Simulation summary

According to ensemble Monte Carlo (on r2SCAN's valleys corrected by HSE06), lutetium bismuth oxide (LuBiO4) [Cmmm, no. 65] (bands: hse06, direction: fastest, kelvin: 300, field: 300, length: 50) has an electron v_d,max of 2.48 10⁷ cm/s, an E-field to attain 90% of max. electron velocity of 140 kV/cm, a percentage fall in electron velocity from its maximum on doubling the field of 17 %, an electron v_d (300 kV/cm) of 2.29 10⁷ cm/s, an average electron energy at 300 kV/cm of 0.550 eV and an average electron velocity over the first 50 nm at 300 kV/cm of 2.83 10⁷ cm/s. According to r2SCAN, NaCaTi3NbV2Co6Sb8 [Pm, no. 6] has a maximum atomic magnetic moment μ_max of 0.55 μB and a spontaneous magnetization of 0.00 T. According to Boltzmann equation in r2SCAN, B3 beryllium sulfide has a wave-like tunneling fraction of the lattice thermal conductivity at 300 K from the Boltzmann transport equation with r2SCAN of 0.50 %, a lattice thermal conductivity anisotropy ratio κ_max/κ_min at 300 K (BTE, r2SCAN) of 1.00, a smallest eigenvalue of the κ_L tensor at 300 K (r2SCAN-BTE) of 149.82 W/m·K, an average phonon linewidth-to-frequency ratio at 300 K from the Boltzmann transport equation with r2SCAN of 0.31 % and an avg. lattice thermal conductivity (LTC) at 300 K with the r2SCAN meta-GGA of 149.8 W/m·K. At the HSE06+D3 level, Li2HgSiTe4 [I-42m, no. 121] shows a ΔH_f of -0.52 eV atom⁻¹. At the r2SCAN+rVV10 level, lutetium monotelluride (LuTe) [P-6m2, no. 187] shows an elastic shear modulus of 45 GPa and a modulus of elasticity of 112 GPa. According to Meep, on PBEsol with the gap of HSE06, BaSrZnMoO6 [F-43m, no. 216] (gap: HSE06, wavelength: 248, period: 100, width: 30, height: 150) has a WGP extinction ratio at 248 nm of 28.0 dB and a TM transmittance of the wire-grid polarizer at 248 nm of 42 %. According to DD-r2SCANH with spin-orbit coupling, Mg3W3Si4O10S6F2 [Cm, no. 8] has a computed bandgap of 2.64 eV. According to Boltzmann equation in the hybrid HSE06, Sc2TiO5 [Cmc21] has a relative coherence contribution to the lattice thermal conductivity at 300 K (BTE, HSE06) of 6.96 %, a lattice thermal conductivity anisotropy ratio κ_max/κ_min at 300 K (BTE, HSE06) of 1.24, a phonon thermal conductivity κ_ph at 300 K in the direction of poorest heat conduction, calculated with HSE06 of 8.00 W/m·K, a mode-averaged relative phonon linewidth ⟨Γ/ω⟩ (HSE06 + BTE, 300 K) of 2.23 % and a direction-averaged lattice thermal conductivity κ_lat at 300 K from the HSE06 phonon BTE of 9.18 W/m·K. At the r2SCAN level, intermetallic K4CdBi2 [R-3m, no. 166] shows a total magnetic moment per atom of 0.00 Bohr magnetons per atom. According to r2SCAN, Reuss's bound at 300 K, scandium iron gallium germanide (Sc6Fe16Ga7Ge) [Fm-3m, no. 225] has a r2SCAN-calculated K_Reuss at 300 K of 107.5 GPa. According to r2SCAN+rVV10, TlSbPo2 [P63/mmc, no. 194] has a bulk modulus of 35 GPa. According to r2SCAN+rVV10, intermetallic Re2Os3Ag [P-6m2, no. 187] has a bulk modulus of 311 GPa. At the r2SCAN+rVV10 level, the (331) surface plane of half-Heusler FeTiTe (spin-restricted) (remark: may be polar) shows a surface energy per unit area of 2.03 J m-2. According to Boltzmann equation in PET-MAD, on a structure that the potential relaxed and DFT didn't, HgAl2GeSb4 [I-42m, no. 121] (temperature: 300, grain: 50) has an off-diagonal share of the lattice thermal conductivity at 300 K in an MLIP-based BTE calculation of 1.25 %, a relative weight of the four-phonon channel in the scattering of phonons that carry heat, from MLIP-based Boltzmann transport at 300 K of 17.8 %, a mean free path above which phonons carry half of the heat at 300 K (Boltzmann transport, machine-learned potential) of 133.4 nm, an a-axis lattice thermal conductivity at 300 K (BTE, machine-learned potential) of 5.26 W/m·K, a κ_lat along the b axis at 300 K from the phonon Boltzmann equation with a machine-learned potential of 5.26 W/m·K and a MLIP-based BTE lattice thermal conductivity along c at 300 K of 4.46 W/m·K. According to Boltzmann equation in PET-MAD, on a structure that the potential relaxed and DFT didn't, CdGe8Se2 [P-3m1, no. 164] (temperature: 300) (remark: without scattering by electrons) has a κ_lat along the b axis at 300 K from the phonon Boltzmann equation with a machine-learned potential of 7.52 W/m·K and a MLIP-based BTE lattice thermal conductivity along c at 300 K of 3.80 W/m·K. According to HSE06, LiZnGaGeP2S2 [P-4, no. 81] has a computed bandgap of 1.97 eV. According to PBEsol, Sc12C5S7 [P-31m, no. 162] has an electrical resistivity of a square nanowire 8 nm wide at 300 K of 37.3 μΩ-cm. At the r2SCAN+rVV10 level, rhombohedral graphite (carbon) [R-3m, no. 166] shows a total magnetic moment per atom of 0.00 Bohr magnetons per atom. At the r2SCAN level, erbium tungsten boride (ErWB4) [P6/mmm, no. 191] shows an elastic shear modulus of 216 GPa and a modulus of elasticity of 503 GPa. According to r2SCAN, the (10-10) surface of Zr8Tc [R32] has a surface energy per unit area of 1.37 J m-2. According to r2SCAN, Sr4TlPb3 [Im-3m] has an energy width of the hyperbolic regime of 0.00 eV, a C* value in CIELAB colour space of 24, a L* of 82, an a* (+ red, − green) of 6, a CIE 1976 colour parameter b* of 23 and a minimum ħω_p over polarizations of 5.60 eV. At the HSE06 level, RuP4 [C2/c] shows a computed bandgap of 1.86 eV. In experiments on RuP4 (r, CdP4 type, P21/c), the band gap is 0.38 eV (powder, 300 to 500 K, thermal gap, twice the resistivity activation energy, resistivity vs temperature). According to r2SCANh, yttrium magnesium aluminum carbide (YMg5Al9C10) [P1, no. 1] has an ε_s of 22.2. According to a photodiode's simulation (drift-diffusion, with HSE06's gap and AMSET on r2SCAN's bands), NaSbTeO6 [P321, no. 150] (wavelength: 248, thickness: 2000, diameter: 80, bias: 5, gap: HSE06, bands: semilocal) has a photodiode 3 dB bandwidth of 6.39 GHz, a bandwidth-efficiency product of 6.39 GHz and a saturation current density J_sat of 381.9 A/cm². At the r2SCAN+rVV10 level, LiBSe2 [P-4m2, no. 115] shows an average volume per atom of 17.5 A^3/atom. According to r2SCAN, the (0001) surface plane of intermetallic LiPdGa [P-3m1, no. 164] has a work function Φ of 3.42 eV. According to r2SCAN, Rh3Ir5Sb8Se6S2 [P1, no. 1] has an elastic shear modulus of 86 GPa and a modulus of elasticity of 212 GPa. At the r2SCAN level, titanium molybdenum carbide (TiMo2C3) [P-6m2, no. 187] shows a bulk modulus of 332 GPa. At the TASK level, IrSiSe3 [P-31m, no. 162] shows a computed bandgap of 1.32 eV. According to PBEsol, harmonic, LaAuAl3 [I4mm] (element: Au) has a PBEsol frequency of the lowest zone-center optical mode (imaginary given as negative) of 82 cm⁻¹, a PBEsol maximum zone-center phonon frequency without the nonanalytic term of 348 cm⁻¹, a lowest phonon frequency at cell-doubling q-points (PBEsol, negative if imaginary) of 58 cm⁻¹, a PBEsol minimum phonon frequency ω_min (negative if imaginary, otherwise set to 0) of 0 cm⁻¹, a highest phonon frequency calculated with PBEsol of 351 cm⁻¹ and an average phonon wavenumber in GGA-PBEsol of 192 cm⁻¹. At the r2SCAN level, lanthanum hafnium titanium oxide (La2HfTiO7) [Ima2, no. 46] (remark: without LO-TO splitting) shows a top zone-centre optical mode of 759 cm⁻¹. According to HSE06, GeNbCl5F3 [P-1, no. 2] has a computed bandgap of 2.91 eV.